First-principles data

formula & space group & system & theory & remark & result \\
\hline
rhombohedral Ba$_{2}$MgAu & R3m, rhombohedral & (11$\bar{2}$0) face, 9.5 Å thin film & HISS & doubtful: it includes the strain energy of another functional's geometry & surface energy 0.42 J/m² \\
monoclinic Cu$_{3}$Zn & C2/m, monoclinic & V$_{\mathrm{Cu}}^{×}$ defect (site 2 of 3), 32-atom simulation cell & HSE06 hybrid DFT & - & density of states within about 0.4 eV of the Fermi level 0.203 states/eV per atom \\
cubic Cr$_{12}$PdRh$_{3}$ & Fm$\bar{3}$, cubic & - & r2SCAN meta-GGA & - & density of states within about 0.4 eV of the Fermi level 1.323 states/eV per atom; energy of mixing from Cr3Rh and Cr3Pd in the Pm-3n structure -1.853 meV/atom \\
orthorhombic Cd$_{3}$ZnS$_{4}$ & Amm2, orthorhombic & V$_{\mathrm{Cd}}^{×}$ defect (site 1 of 2), 32-atom simulation cell & r2SCAN meta-GGA & - & mean outward shift of the defect site's first shell of neighbours -0.070 Å; largest shift of a host atom 0.262 Å \\